Simulation summary

crystal & symmetry & case & theory & remark & result \\
\hline
Nb4As3N & C2 & - & PET-MAD-S 1.6 (machine-learned potential) & - & highest zone-centre vibration of the computed cell 429.4 cm⁻¹ \\
C & Fd-3m & - & MACE-MPA-0 (machine-learned potential) & - & highest zone-centre vibration of the computed cell 1176 cm⁻¹ \\
Li5NCl2 & R-3m & (11-20) surface, 5.4 Å film & r2SCAN+D3(BJ) & - & ionization energy 3.15 eV \\
TiHfSrBaO$_6$ & Pmm2 & - & MACE-MPA-0 (machine-learned potential) & doubtful: the cell and its end members may not have kept one structure & energy of mixing from BaSrTi2O6 and BaSrHf2O6 in the Cm structure 4.676 meV/atom \\
AlScN$_2$ & Cm & neutral point defect V$_{\mathrm{Sc}}$ (site 2 of 3), 36-atom host supercell & r2SCAN & - & mean outward shift of the defect site's first shell of neighbours 0.068 Å; largest shift of a host atom 0.193 Å \\
LiMgOs2O6 & R32 & - & AM05 & - & formation energy -1.38 eV per atom \\
SnGe$_3$Si$_2$N$_8$ & Pm & neutral point defect V$_{\mathrm{N}}$ (site 8 of 8), vs. pure elements, 28 atoms/cell & r2SCAN & - & formation energy 4.55 eV \\
NiCoB$_2$ & Pmn2$_1$ & (100)-oriented surface, film 4.5 angstroms in thickness & PBEsol & - & density of states within about 0.2 eV of the Fermi level 0.633 states/eV per atom \\
Sn2BiSb3Te8 & Pm & sheet, 2 layers & r2SCAN+rVV10 & - & electron effective mass 0.12 electron masses \\
MgCdCl4 & C2/m, no. 12 & - & r2SCAN+rVV10 & - & calculated band gap 4.55 eV \\
NiVHfSi$_2$ & I-4m2 & - & PBE & - & density of states within about 0.2 eV of the Fermi level 0.922 states/eV per atom \\
BiSb3Se2Te4 & Cm & neutral Te vacancy (site 4 of 4), 30-atom cell & PBE0@PBE & - & calculated widest gap near the Fermi level 0.882 eV; calculated gap between filled and empty levels 0.882 eV \\
ZrTiSi2 & Pmc21 & In substituting for Si (next to 2 Si, 3 Ti and 4 Zr), 1 in 16 & PBE & - & density of states within about 0.4 eV of the Fermi level 0.390 states/eV per atom \\
NbZr$_2$Hf$_2$N$_5$ & R3m & - & PBE & - & lattice constant a 3.218 Å; lattice constant c 39.17 Å \\
SnGeBi$_2$Sb$_2$S$_8$ & R3m & - & PBE & - & hole mass (harmonic mean over directions) 0.708 m_e \\
Cs2MoTlF6 & Fm-3m & (110) surface, 13.5 Å film & r2SCAN & - & surface energy 0.22 J/m² \\